First-principles data

KCO2H in Cmcm / r²SCAN / lowest optical phonon frequency at Γ (imaginary shown as negative) 74.89 1/cm / direction-averaged optical dielectric constant 2.184 / orientationally averaged refractive index in the long-wavelength limit 1.478